Calculated properties

r2SCAN meta-GGA gives CGe2Si5 in Pmm2 a density of states within about 0.2 eV of the Fermi level of 0.031 states/eV per atom.
HSE06 hybrid DFT gives Ba₂AgAu₄Sb₃ in P-4m2 (+2.25% uniaxial strain along [110]) a density of states within about 0.2 eV of the Fermi level of 0.228 states/eV per atom.
PBEsol+SOC predicts that WCrPd₄ in P4/mmm (remark: not the ground state; doubtful) has a density of states within about 0.2 eV of the Fermi level of 0.959 states/eV per atom.
HISS predicts that SrEu4Mg in P4/mmm has a density of states within about 0.2 eV of the Fermi level of 0.824 states/eV per atom, a spin polarisation near the Fermi level of 11.15 % and a largest spin moment on one atom of 7.302 μB.
vdW-DF predicts that HfTaSe₃Te in P3m1 has a density of states within about 0.2 eV of the Fermi level of 0.490 states/eV per atom.
DFT-LDA gives Pt2B in Pnnm a density of states within about 0.2 eV of the Fermi level of 0.251 states/eV per atom.
r2SCAN meta-GGA predicts that Ba2NiPtRu2Ge4 in P-4m2 (+2.25% biaxial strain in the (001) plane, other dimensions held) has a density of states within about 0.2 eV of the Fermi level of 0.379 states/eV per atom and a mean in-plane stress, positive in tension of 4.137 GPa.
optB88-vdW gives Hf3Ti2In3 in Immm (+1.2% shear strain between [001] and [100]) a density of states within about 0.2 eV of the Fermi level of 0.821 states/eV per atom.
DFT-LDA predicts that Pt₂Al₃ in P6₃/mmc has a density of states within about 0.2 eV of the Fermi level of 0.411 states/eV per atom.
DFT (PBEsol) predicts that BaPd₂Zn₅ in Immm (on the lattice of BaPd2Al5) has a density of states within about 0.2 eV of the Fermi level of 0.460 states/eV per atom.
r2SCAN meta-GGA predicts that CoFe in Cmme (+3.38% shear strain between [010] and [100]) has a density of states within about 0.2 eV of the Fermi level of 0.687 states/eV per atom, a mean Fermi velocity of 4.020 10⁵ m/s, a spin polarisation near the Fermi level of -62.49 % and a largest spin moment on one atom of 2.685 μB. Experimentally, unstrained CoFe (CuZn type, Pm-3m) has an ordered moment of 3 μB (for Fe, ordered state).
TPSS gives Ca₂ZnCuO₄ in Cmmm a density of states within about 0.2 eV of the Fermi level of 0.081 states/eV per atom.
SCAN+rVV10 predicts that HfWS3Se in R3m has a density of states within about 0.2 eV of the Fermi level of 0.243 states/eV per atom.
r2SCAN meta-GGA predicts that AgIn₅ in Cmmm (+1.6% biaxial strain in the (100) plane, other dimensions held) has a density of states within about 0.2 eV of the Fermi level of 0.423 states/eV per atom, an energy relative to the unstrained cell of 3.878 meV/atom and a mean in-plane stress, positive in tension of 1.504 GPa.
HSE06 hybrid DFT gives Ca₂Li₅Al₂ in P4/mmm (remark: doubtful) a density of states within about 0.2 eV of the Fermi level of 0.442 states/eV per atom.
DFT (PBEsol) predicts that V₂CoNi₃ in P4/mmm has a density of states within about 0.2 eV of the Fermi level of 1.102 states/eV per atom, a spin polarisation near the Fermi level of -28.56 %, a largest spin moment on one atom of 1.615 μB, a shear modulus (Hill average) of 100.0 GPa, a Young's modulus (Hill average) of 261.8 GPa and an elastic constant C11 of 422.4 GPa.
DFT (PBEsol) gives Nb₂Ti₃V₄ in P-3m1 a density of states within about 0.2 eV of the Fermi level of 1.283 states/eV per atom.
DFT (PBEsol) predicts that Mn₂SnPb₃ in Fmm2 has a density of states within about 0.2 eV of the Fermi level of 0.780 states/eV per atom, a spin polarisation near the Fermi level of -21.50 % and a largest spin moment on one atom of 3.077 μB.
DFT (PBEsol) predicts that Mn3P in Cmcm has a density of states within about 0.2 eV of the Fermi level of 0.887 states/eV per atom, a spin polarisation near the Fermi level of -19.89 % and a largest spin moment on one atom of 1.771 μB.
HSE06 hybrid DFT gives La2HfO2 in I4/mmm a density of states within about 0.2 eV of the Fermi level of 0.718 states/eV per atom.
HSE06 hybrid DFT predicts that LaCoPtSi₂ in P4/nmm (spins ferromagnetic) has a density of states within about 0.2 eV of the Fermi level of 0.395 states/eV per atom, a spin polarisation near the Fermi level of -1.52 % and a largest spin moment on one atom of 1.045 μB.
HSE06+D3(BJ) predicts that Pt₂PdSe₆ in P-31m (+1.5% shear strain between [11-20] and [1-100]) has a density of states within about 0.2 eV of the Fermi level of 0.174 states/eV per atom, an energy relative to the unstrained cell of 0.975 meV/atom and a shear stress of 1.089 GPa.
OFR2 predicts that W₂Au in I4/mmm has a density of states within about 0.2 eV of the Fermi level of 0.674 states/eV per atom and a mean Fermi velocity of 5.198 10⁵ m/s.
DFT-LDA predicts that La₂Zn₅Ga₃ in P-4m2 (remark: doubtful) has a density of states within about 0.2 eV of the Fermi level of 0.366 states/eV per atom.
r2SCAN meta-GGA gives Hg2Mn2SeTe3 in P3m1 a density of states within about 0.2 eV of the Fermi level of 0.040 states/eV per atom, a spin polarisation near the Fermi level of 59.99 % and a largest spin moment on one atom of 4.449 μB.
WC predicts that TiNbMo₆ in P4/mmm has a density of states within about 0.2 eV of the Fermi level of 0.618 states/eV per atom.
DFT (PBEsol) predicts that WCo3Si5 in I-4m2 has a density of states within about 0.2 eV of the Fermi level of 0.279 states/eV per atom.
DFT (PBEsol) gives CoNiAl₃ in Imm2 (-1% biaxial strain in the (100) plane) a density of states within about 0.2 eV of the Fermi level of 0.589 states/eV per atom, an energy relative to the unstrained cell of 2.222 meV/atom and a mean in-plane stress, positive in tension of -2.686 GPa.
r2SCAN+SOC predicts that Ba₂RuCdN in P4/mmm (on the lattice of Ba2RuZnN) has a density of states within about 0.2 eV of the Fermi level of 0.497 states/eV per atom.
optB88-vdW predicts that Sr2CuWO6 in I4/m (-0.75% biaxial strain in the (100) plane) has a density of states within about 0.2 eV of the Fermi level of 0.304 states/eV per atom.
r2SCAN meta-GGA gives Mo₃CAs in Cmcm (+1% biaxial strain in the (001) plane) a density of states within about 0.2 eV of the Fermi level of 0.737 states/eV per atom, an energy relative to the unstrained cell of 2.711 meV/atom and a mean in-plane stress, positive in tension of 3.071 GPa.
TM gives FeCo₄Ga in C2/m a density of states within about 0.2 eV of the Fermi level of 0.820 states/eV per atom, a spin polarisation near the Fermi level of -55.28 % and a largest spin moment on one atom of 2.686 μB.